r2SCAN + Boltzmann transport with a constant relaxation time run on D024 ZrPd3 in P63/mmc, r2SCAN structure (remark: this method missed its lab check on Hall coefficients for a constant mean free path; a component's sign depends on the scattering that is assumed) finished: low-field ordinary Hall constant at 295 K for a field applied along the a direction (positive if hole-like) = 10.7 ×10⁻¹⁰ m³/C, ordinary part of the weak-field Hall coefficient at 295 K for H//c (R_H < 0 if electron-like) = 27.1 ×10⁻¹⁰ m³/C, direction-averaged ordinary low-field Hall coefficient R_H at 295 K (negative for electrons) = 16.2 ×10⁻¹⁰ m³/C
RPBE run on the antiphase boundary on (0 1 1) with displacement vector 1/2[1 0 0] in fluorite AuAl2 (remark: not checked against measurements) finished: antiphase boundary energy γ_APB = 0.570 J/m²
RPBE on rescaled r2SCAN geometries run on nickel monoaluminide (NiAl) in Pm-3m, No. 221, freestanding [110]-oriented nanowire, 1.15 nm in diameter,, 36-atom Al18Ni18 repeat unit, axial transport at 300 K (remark: not checked against measurements; functionals differ widely on its moments; its moments gain little, and may vanish with more k-points) finished: ballistic-limit conductance (chemical potential shift Δμ = -0.2 eV) = 10.5 G₀, ballistic-limit conductance (chemical potential shift Δμ = -0.1 eV) = 12.3 G₀, ballistic-limit conductance (chemical potential shift Δμ = +0.1 eV) = 10.1 G₀, ballistic-limit conductance (chemical potential shift Δμ = +0.2 eV) = 9.97 G₀
LAK ΔSCF on r2SCAN geometries run on a-InGaZnO4 (low density, 5.53 g/cc), Zn atom (neighbours O at 1.92, 1.96, 1.98 and 2.02 Å; nearest metal Zn at 2.95 Å), quenched structure 6, no defects (remark: not checked against measurements; a learned potential made the glass) finished: Zn 2p core-level binding energy shift relative to the Zn average in the defect-free film = 0.29 eV
LAK on r2SCAN geometries run on non-crystalline In–Ga–Zn oxide with [In]:[Ga]:[Zn] = 2:1:1, O atom (bonded to 1 In and 2 Zn; 3.00 Å from the defect) at interstitial H (charge -1; as a hydroxyl; nearest metals Ga at 2.3 Å, Ga at 2.4 Å, Zn at 2.6 Å, Zn at 2.6 Å and Zn at 2.6 Å) (remark: such values missed their lab check; a learned potential made the glass; it may ionize in a larger cell; metals trap two of the electrons, and in HSE06 such forms are almost never as stable as charge +1) finished: C_Q(¹⁷O) = 2.63 MHz
r2SCAN on HSE06 geometries run on gallium monoarsenide (GaAs), point defect V_As, charge +2, spin 1/2, about C3v symmetry, nucleus: As with 4 Ga at 2.45 to 2.46 Å, 6.02 Å from the atom with the most spin, mean of 3 alike (remark: this charge is never the stable one; rough, as it's sensitive to the k-mesh) finished: eQV_zz/h at the ⁷⁵As nucleus = 13.4 MHz
HISS run on F_O in amorphous In-Ga-Zn-O (In:Ga:Zn = 5:1:6), n-type limit (E_F at the CBM), references ½F2 and ½O2 (remark: a learned potential made the glass; not checked against measurements; some sites trap no further electrons; some of its traps are shallow in r2SCAN, and may ionise in a larger cell) finished: root-mean-square deviation of the formation energy from its site average, charge -1 = 0.64 eV
transition-state theory on r2SCAN+rVV10 run on a-SiO2 with a surface OH coverage of 4.1 per nm², reaction [C2H3O2]* + Hf(OtBu)4 → OtBu* + [C2H3O2]Hf(OtBu)3 (Hf(OtBu)4 = tetrakis(tert-butoxo)hafnium) at a full inhibitor layer of acetic acid (bound by AcOH + OH* → C2H3O2* + H2O; 3.4 per nm²), A = 1.45 nm², P = 10 Pa (remark: not checked against measurements; an unconfirmed saddle; one patch of a glass that a learned potential made; the slab has a lower form; with estimated vibrations) finished: log10 of net reaction events per site per second at 150 °C, disregarding competing reactions = -5.5, log10 of net reaction events per site per second at 250 °C, disregarding competing reactions = -5.6, log10 of net reaction events per site per second at 350 °C, disregarding competing reactions = -5.7
rev-vdW-DF2 run on Al2O3(0001) (α phase, bare surface), band of the antisymmetric C-H stretch of CH3 bonded to Si (the lower in wavenumber of 2 such; 2 modes per cell) at the reacting site after the step SiMe3(NMe2) → SiMe3* + NMe2*, in-plane cell area of 1.4 nm² (remark: not checked against measurements; the product may have lower forms) finished: I_IR per cell (E ⊥ surface) = 8.0 km/mol
CCSD(T)//ωB97X-D3(BJ) run on gas-phase conversion of In(CH3)3 to In(NH2NH)(CH3)2 via protonolysis by N2H4 with release of CH4 finished: enthalpy change of the reaction at 298 K = -48.3 kJ/mol
RPBE//rev-vdW-DF2 run on chain-C6 adsorbed on Al-terminated θ-CuAl2(001), chain-C6: a chain of bare carbon atoms (remark: the same calculation in rev-vdW-DF2 missed its lab check) finished: formation energy with CH4(g) and H2(g) as reference states = 11.94 eV
r2SCAN+rVV10 run on polar orthorhombic HfO2 (space group 29) with cation-site Sr at 6.25% and compensating O vacancies on 3.12% of the O sublattice, (001) film, +2% epitaxial strain, one Hf30Sr2O62 SQS supercell finished: volume per cation = 34.58 Å³, avg. polar displacement of anions vs. ideal fluorite lattice sites = 0.256 Å, mean in-plane stress (tensile positive) = 7.7 GPa
optB88-vdW//rev-vdW-DF2 run on the reaction NO* → N* + O* on Ir(111) precovered with 9.7 O per nm², 1.03 nm² cell (remark: not checked against measurements; the layer rearranges into a higher form than its reference, and a lower one may exist; the search may have missed a lower arrangement of the layer) finished: reaction energy with each species adsorbed separately = 0.99 eV
rev-vdW-DF2//r2SCAN+rVV10 run on SiCl4 adsorbed on GaN(0001), F-terminated at θ = 3/4 with respect to top Ga, coverage 0.95 per nm², reacted: split into SiCl3 (on F) and Cl (on Ga), 1 Si-Cl bond opened (remark: not checked against measurements; the slab has an unscreened polarization field; other products may be lower) finished: reactive adsorption energy from the gas (negative if exothermic) = -1.46 eV
HSE06-D3(BJ)//r2SCAN+rVV10 run on H-saturated Si(100)-2×1 (two H per dimer, one on each Si), reaction Si-H* + Si2H6 → Si-SiH3* + SiH4 (ligand exchange on a hydrogen-ended surface), in-plane supercell area of 1.18 nm² (remark: not checked against measurements) finished: reactant E_ad (negative for exothermic adsorption) = -0.54 eV, overall reaction energy ΔE (isolated reactants → isolated products) = -0.39 eV, relative energy of the adsorbed product state before desorption (separated reactants = 0) = -0.62 eV, volatile by-product desorption energy = 0.23 eV
r2SCAN-D4/SMD//B3LYP-D4 with no outer waters run on aqueous conversion of [Mn(NH3)4(H2O)2]²⁺ (octahedral, sextet) to [Mn(NH3)4(H2O)]²⁺ (trigonal bipyramidal, sextet), liquid water as the balancing species (remark: not checked against measurements) finished: Gibbs energy change under standard-state conditions at 25 °C = 2.7 kJ/mol
ωB97M-V/C-PCM//B3LYP-D4 run on cleavage of the Y–O bond by aqueous HF2⁻ in the YF2(H2O)-OY(OH)2(H2O) cluster model of Y2O3, 1 M etchant, 3 more waters treated explicitly, bond from the metal to the incoming group forms first (remark: this method missed its lab check; in ωB97M-V/SMD it lies below a neighboring minimum, so is no barrier from that side; includes the metal's uptake of water; the metal may hold too few waters; forms with a further bridge, which can be much lower, were left out) finished: relative Gibbs energy of TS3 (Y-O scission, 25 °C, separated reactants = 0) = -171.5 kJ/mol
ωB97M-V//r2SCAN+rVV10 run on HfF4(100) surface, reaction Hf(Me2amd)3* + F* → Hf vacancy + HfF(Me2amd)3(g) (Me2amd = N,N'-dimethylacetamidinate) at a top Hf atom (originally bonded to 6 F), surface area of 1.52 nm² per cell (remark: not checked against measurements; a state may be metastable) finished: energy to desorb the etch product = 4.32 eV
harmonic transition-state theory on rev-vdW-DF2 run on reaction MoO2Cl2* + Si* → MoO2Cl* + SiCl* on the Mo(321) surface (remark: this method missed its lab check on barriers) finished: common logarithm of the rate constant of the forward reaction in s⁻¹ per site, at 200 °C and unit coverages = 1.2, common logarithm of the rate constant of the forward reaction in s⁻¹ per site, at 300 °C and unit coverages = 3.3, common logarithm of the rate constant of the forward reaction in s⁻¹ per site, at 400 °C and unit coverages = 4.8, log10 k_b (s⁻¹ per site, unit coverages) at 300 °C = 8.8
HSE06 run on rutile TiO2 in P42/mnm, Fe on Ti's site, charge +1, spin 3/2, about C2v symmetry, nucleus: O with 3 Ti at 1.93 to 1.98 Å, 3.49 Å from the atom with the most spin, mean of 2 alike (remark: this charge is never the stable one; the ground state is unsure) finished: ¹⁷O A_iso = -0.44 MHz, ¹⁷O anisotropic hfi parameter (A∥ − a)/2 = -0.38 MHz, oxygen-17 quadrupole coupling constant (QCC) = 1.65 MHz, asymmetry of the EFG tensor = 0.73, net spin within the atom's Voronoi cell = 0.005 electrons, p-orbital spin population in the atom's PAW sphere = 0.004 electrons
scalar-relativistic Hartree-Fock run on free pair of neutral beryllium and tin atoms, head-on impact, CM-frame energies, lowest electronic state obtained (remark: not checked against measurements) finished: classical turning point at 1 eV = 1.895 Å, classical turning point at 3 eV = 1.714 Å, classical turning point at 10 eV = 1.425 Å, classical turning point at 30 eV = 1.106 Å, classical turning point at 100 eV = 0.808 Å, classical turning point at 300 eV = 0.585 Å
harmonic transition-state theory on r2SCAN+rVV10//rev-vdW-DF2 run on the reaction Si2Cl6* → SiCl2SiCl3* + Cl* on Si-terminated CoSi2(111) precovered with 2.0 Co(Cp) per nm², 1.49 nm² cell (remark: the same calculation in rev-vdW-DF2 missed its lab check on clean surfaces' barriers; the barrier may be too low, as DFT didn't follow the whole path) finished: log10 k_fwd (s⁻¹) at 200 °C = 1.8, log10 k_fwd (s⁻¹) at 300 °C = 3.8, log10 k_fwd (s⁻¹) at 400 °C = 5.3, log10 k_b (s⁻¹ per site, unit coverages) at 300 °C = -10.8, log10 of the probability of reaction per impinging gas molecule at 300 °C, provided the layer does not block it = -8.4
r2SCAN run on amorphous In-Ga-Zn oxide (In:Ga:Zn = 1:1:4), O atom (bonded to 2 In and 2 Zn; 3.51 Å from the defect) at an O vacancy (charge +2; the missing O was bonded to 2 In and 2 Zn; nearest metals Zn at 2.4 Å, In at 2.4 Å, In at 2.4 Å, Zn at 2.9 Å and Zn at 3.4 Å) (remark: not checked against measurements; a learned potential made the glass; without the cell's charged background, about 0.2 eV higher per unit of positive charge; with the core hole its sign may differ) finished: O 1s binding energy shift in the initial-state approximation, relative to the O mean in the pristine film = 0.28 eV, change in the atom's initial-state O 1s binding energy on introducing the defect = 0.31 eV
r2SCAN+rVV10 on rescaled r2SCAN geometries run on titanium disilicide (TiSi2) in Fddd, No. 70, He diffusing interstitially (remark: not checked against measurements) finished: E_m (3D diffusion, without ZPE) = 0.27 eV, migration energy E_m for three-dimensional diffusion including r2SCAN ZPE = 0.23 eV